DFT results

At the HISS level, interstitial O atom in the vicinity of the a-Al<sub>2</sub>O<sub>3</sub>/a-SiO<sub>2</sub> interface (5.5 Å into the amorphous Al2O3 from interface 2, bonded to 1 O at charge +2, bonded to 2 Al at charge -2) (remark: one site in one model; a metastable level in HSE06; the defect moves or rebonds away from this site; not converged with the cell's size; its depth differs with its charge; the same calculation in HSE06 missed its lab check) shows a thermodynamic charge-state transition energy (-1/-2) measured from the valence band top of amorphous Al<sub>2</sub>O<sub>3</sub> of 2.49 eV.